Simulation summary

HSE06 hybrid DFT predicts that a normal As–As bond in the vicinity of the GaAs(001)/Al2O3 interface (GaAs with As termination) (1.0 Å into the GaAs from interface 1, the upper As-terminated (001) face of GaAs against Al2O3, total charge 0, reaction: As-As + H2O → As-OH + H-As) (remark: one path at one site in one model; an end point may not be fully relaxed; not checked against measurements) has a formation energy of the initial state from the neutral site and gas-phase H2O of -0.24 eV, a TS energy referenced to the separated reactants, neutral site and gas-phase H2O of 1.67 eV and a FS energy referenced to the separated reactants, neutral site and gas-phase H2O of 1.09 eV.
RPBE on r2SCAN geometries predicts that Cu on Ru's site in amorphous Ru50Ta50 (mean over sites) (remark: the same calculation in r2SCAN missed its lab check; a learned potential made the glass; only 2 sites gave a value; sites were chosen for an easy hop of the host's atom) has a relative activation energy for vacancy hopping vs Ru (barrier difference less binding) of 0.03 eV.
RPBE on r2SCAN geometries predicts that Ti on Co's site in CoSi2 (Fm-3m) (rich limits set by the pure elements or spontaneous vacancies, ignoring other compounds) (remark: not checked against measurements) has an E_sol(Ti), Co-rich, μ_Ti = E_bulk(Ti) of 2.08 eV and an E_sol(Ti), Si-rich, μ_Ti = E_bulk(Ti) of 0.85 eV.
r2SCAN with HSE06 band edges gives nickel at the boron position in cubic BP (remark: this method missed its lab check on levels) a zero-phonon transition energy for hole capture by the q = -1 defect of 1.33 eV, a reorganization energy for hole capture by the q = -1 defect of 0.14 eV, a ⟨ħω⟩ (h⁺ capture, initial q = -1) of 58 meV, a lower-bound estimate of the Huang–Rhys parameter S for hole trapping in charge state -1 of 2.5, a classical nonradiative hole-trapping barrier (defect charge -1 before capture) of 2.43 eV and an emission FWHM at 300 K for hole capture in charge state -1 of 0.24 eV.
ωB97M-V//r2SCAN+rVV10 gives RuO4 adsorbed on SiOCH, modeled as methylated amorphous SiO2 with 2.8 Si-CH3 and 1.4 OH per nm² (surface cell area 1.45 nm²) (remark: not checked against measurements; a lower, reacted state exists; one patch of a glass that a learned potential made; the slab may have a lower form) an energy change on adsorption of the intact molecule (negative if bound) of -0.58 eV.
r2SCAN+rVV10 with PBEsol's Born charges and ε∞ gives Al-substituted rutile TiO2 (16-f.u. supercell, 2 Al_Ti, 1 oxygen vacancy) (single-domain epitaxial (110) film at 0 K, biaxial strain of +2%, fixed cell, most stable of the arrangements tested, Cm phase, ideal rutile frame with a ≤ b) (remark: this method missed its lab check; the rutile cell can't hold a distortion that may lower it; for one orientation of the dopants; the cell is polar, so this may be a frozen ferroelectric's response; undoped rutile TiO2 comes out much too soft) a large-signal out-of-plane permittivity over ±1 MV/cm of 51.6, an induced OOP polarization at 1 MV/cm (dielectrically stiffer sense) of 4.46 μC cm⁻² and an energy density ∫E dP on charging to 1 MV/cm in the stiffer of the two out-of-plane directions of 2.21 J/cm³.
r2SCAN with semicore states predicts that an In atom (bonded to 5 O at 2.10 to 2.29 Å) in amorphous In-Ga-O with In:Ga = 1:1 (defect-free quenched configuration #3) (remark: such values missed their lab check, which had only other elements; a learned potential made the glass) has a C_Q (e²qQ/h) of ¹¹⁵In of 442 MHz.
r2SCAN meta-GGA predicts that an O atom (bonded to 2 Ga and 2 Zn; 3.77 Å from the defect) at an O vacancy holding one H (charge -1; as H on metal; the missing O was bonded to 2 In, 1 Ga and 1 Zn; nearest metals Zn at 1.8 Å, In at 1.8 Å, Ga at 1.9 Å, In at 2.7 Å and Ga at 3.3 Å) in a-InGaZnO4 (cooling rate 270 K/ps) (remark: not checked against measurements; a learned potential made the glass; it may ionize in a larger cell; metals trap two of the electrons, and in HSE06 such forms are almost never as stable as charge +1; includes a lasting rearrangement of the glass; without the cell's charged background, about 0.2 eV higher per unit of positive charge; with the core hole its sign may differ) has an initial-state O 1s core-level binding energy shift relative to the O average in the defect-free film of 0.24 eV and a change in the atom's initial-state O 1s binding energy on introducing the defect of -0.15 eV.
r2SCAN meta-GGA predicts that interstitial Mo in wurtzite GaN (P63mc) (net spin 2 μB at charge +2 and 1 μB at charge +1) (remark: the carrier changes its orbital on the way; from an extrapolated curve; such barriers missed their lab check, and real ones can be far lower) has a classical activation energy for hole capture at charge +1, from the CC diagram of 1.26 eV.
r2SCAN meta-GGA gives an In atom (with a share of the trapped electrons; neighbours O at 2.15, 2.21, 2.24, 2.27 and 2.42 Å; nearest metal In at 3.20 Å; 1.81 Å from the defect) at an O vacancy (charge 0; the missing O was bonded to 3 In; nearest metals In at 1.8 Å, In at 1.8 Å, In at 3.0 Å, In at 3.2 Å and In at 3.5 Å) in In-Ga-Zn oxide (amorphous, 10:1:1 metal atomic ratio) (remark: not checked against measurements; a learned potential made the glass; with the core hole its sign may differ) an initial-state In 1s core-level binding energy shift relative to the In average in the defect-free film of 0.39 eV and a change in the atom's initial-state In 1s binding energy on introducing the defect of 0.44 eV.
ωB97M-V//r2SCAN+rVV10 gives the reaction Ga* + 3 F* + 3 CH4(g) → Ga vacancy + Ga(CH3)3(g) + 3 HF(g) at a top Ga atom (originally bonded to 5 F) on amorphous GaF3 (1.39 nm² cell) (remark: r2SCAN+rVV10 missed its lab check on which materials etch; one site of one small amorphous model) an energy change of the overall reaction per etched atom of 5.79 eV.
ωB97X-D3(BJ) gives gaseous SiMe(NEt2) (name: (diethylamido)(methyl)silicon) a zero-point vibrational energy of 4.831 eV.
PBE0-D3(BJ) on r2SCAN+rVV10 geometries gives the reaction Si-H + H2O → Si-OH + H2 of one molecule with one Si-H bond in hydrogenated amorphous silicon carbonitride (a-SiCN:H, 21 at.% H, Si46N32C26H28 cell) (attack at Si bearing 1 H and 3 N, leaving H attached to 1 Si, one 1.46 Å bond chosen as representative) (remark: barely checked against measurements; the glass is a bond-switching model; other bonds change too; this glass's gap and easiest reactions may be those of defects; probably about 0.2 eV too low, to judge by coupled cluster on molecules) a reaction barrier measured from the molecule's most stable state beside the bond of 2.17 eV.
PW6B95-D3(BJ)//ωB97X-D3(BJ) predicts that an intermediate of the gas-phase ligand exchange CuCl + Al(CH3)3 → Cu(CH3) + Al(CH3)2Cl (singlet, with both the old and the new bonds) (remark: not checked against measurements) has an enthalpy at 298 K with respect to the infinitely separated reactants of -153.5 kJ/mol.
B3LYP-D4/C-PCM predicts that the first intermediate in the aqueous cleavage of the Si-N bond of SiF3-NHSiH3 (a cluster model of silicon nitride) by water (helped by acetic acid) (3 further explicit waters, etchant at 1 mol/L, associative path; at this point: adduct) has a d(Si–N) for the bond to the leaving group of 1.709 Å, an internuclear separation R(Si–O) of the new bond of 1.724 Å and a ∠(new bond, bond to LG) of 124 °.
r2SCAN+rVV10//rev-vdW-DF2 gives CH3CH2OH(a) → CH3CHOH(a) + H(a) on the Cu(111) facet (remark: not checked against measurements) an energy change of the surface reaction, each species adsorbed on its own of 0.78 eV.
GGA-PBEsol gives lutetium-doped wurtzite GaN (16.7% of cation sites) ((0001)-oriented film at 0% epitaxial strain, biaxial, one Ga40Lu8N48 special quasirandom structure, uniform switching through the hexagonal layered (h-BN-type) phase) (remark: the same calculation in r2SCAN+rVV10 missed its lab check; real films switch at far lower fields) an E_c,int from the path's maximum slope, forward direction of 34.7 MV/cm and an E_c (intrinsic, max. path slope, backward) of 35.1 MV/cm.
rev-vdW-DF2 gives atomic Cl adsorbed on Si-terminated tetragonal MoSi2(112) precovered with 16.9 Si per nm² (1.24 nm² cell) (remark: the surface itself rearranges; the layer rearranges into a lower form than its reference; the layer has a lower arrangement that the search missed) a net charge of the adsorbed species by Bader analysis of -0.74 e, an adsorbate-induced work function change of 0.11 eV and a highest harmonic vibrational frequency of the adsorbate of 324 1/cm.
PW6B95-D3(BJ)//ωB97X-D3(BJ) predicts that the MoH(O)F3···Al(CH3)2F product complex formed by gas-phase ligand exchange between MoOF4 and AlH(CH3)2 (multiplicity: singlet) (remark: not checked against measurements) has an enthalpy at 298 K with respect to the infinitely separated reactants of -207.6 kJ/mol.
PBE0-D3(BJ)//ωB97X-D3(BJ) gives the gas-phase dissociative ionization e⁻ + WF2Cl4 → WFCl4 + F⁺ + 2 e⁻ (remark: not checked against measurements) a thermodynamic threshold (T = 0 K) of 21.29 eV.
ωB97M-V//r2SCAN+rVV10 gives HfCl4 adsorbed on a full inhibitor layer of acetic acid (bound by AcOH + OH* → C2H3O2* + H2O; 6.7 per nm²), less one molecule per cell, on amorphous HfO2 with 6.7 OH/nm² (surface cell area 1.19 nm²) (remark: not checked against measurements; one patch of a glass that a learned potential made) an energy change on adsorption of the intact molecule (negative if bound) of -1.81 eV.
r2SCAN+rVV10//rev-vdW-DF2 gives Al(CH3CH(CH2)CH3)2(Me-amd) adsorbed on Al/Sc-terminated Al3Sc(111) (Me-amd: N,N'-dimethylacetamidinate) (remark: the same calculation in rev-vdW-DF2 missed its lab check on binding energies) a harmonic-oscillator adsorption free energy at 10 Pa, 200 °C of 0.09 eV, a harmonic-oscillator adsorption free energy at 10 Pa, 300 °C of 0.44 eV and a harmonic-oscillator adsorption free energy at 10 Pa, 400 °C of 0.78 eV.
r2SCAN meta-GGA predicts that interstitial N at the coincidence interface of tetragonal MoSi2(110) with N-terminated wurtzite AlN(000-1) (energetically preferred site, 0.71 nm² of interface per solute atom, 4:9 surface cells matched at 0.1°, mismatch strain of -2.8% and -3.1% taken up by AlN) (remark: an idealized interface, with no sites tried inside the AlN) has a distance between the nitrogen solute and its closest silicon neighbor of 1.75 Å, a distance between the nitrogen solute and its closest molybdenum neighbor of 2.24 Å, a q_Bader of the N solute of -2.30 e and an atomic volume of the N solute (Voronoi) of 11.8 Å³.
ωB97M-V//r2SCAN+rVV10 gives the etch step (*N)SiF3 + H2O(g) + H2O(g) → *NH + H2O(g) + SiF3(OH)(g) (H2O breaking the last Si-N back bond, with a second H2O as the proton's relay; once the site has reacted with 2 HF; the site also has a dative bond) on β-Si3N4(0001) terminated with 6.0 NH2/nm² and 6.0 NH/nm² (1.50 nm² supercell) (remark: r2SCAN+rVV10 missed its lab check on barriers; a higher saddle may lie on the way; other bonds change too; the reference surface relaxed to a lower form) an activation barrier relative to the adsorbed state of 1.20 eV and a TS energy relative to separated reactants of 0.12 eV.